Simulation summary

| Compound | Case | Theory | Remark | Adsorption energy before reaction (negative if bound) [eV] | Reaction energy (from the separated reactants to the separated products) [eV] | Reaction energy (from the separated reactants to the separated products, at the best site found) [eV] | Reaction energy (from the separated reactants to the adsorbed products, before desorption) [eV] | Desorption energy of the gaseous product [eV] |
|---|---|---|---|---|---|---|---|---|
| (101) surface of α-cristobalite SiO2 with 4.9 Q³ silanols per nm² | reaction Si-O-H* + Ti(OMe)4 → Si-O-Ti(OMe)3* + MeOH (next cycle's ligand exchange; following O-H* + SiCl4 → O-SiCl3* + HCl and then O-SiCl3* + H2O → O-SiCl2(OH)* + HCl and then O-SiCl2(OH)* + H2O → O-SiCl(OH)2* + HCl and then O-SiCl(OH)2* + H2O → O-Si(OH)3* + HCl; the grafted Si is bonded to one O of the surface), A_cell = 1.63 nm² | r2SCAN+rVV10 | not checked against measurements | -1.27 | -0.60 | -0.87 | -1.40 | 0.80 |